Calculated properties

At the r²SCAN+rVV10 level, a Si atom (in ClSi; bonded to Cl, and to 4 Ta of the surface) of reacted SiCl4 (split into ClSi (on Ta) and 3 × Cl (on Ta)) on bare (110)-oriented tantalum surface (θ = 0.81 nm⁻²) (remark: other products may be lower) shows a bond length Si-Cl of 2.07 Å, a shortest bond length Si-Ta (to the surface) of 2.47 Å, a longest bond length Si-Ta (to the surface) of 2.86 Å and a height above the adsorbate-free surface's top heavy atom of 1.8 Å.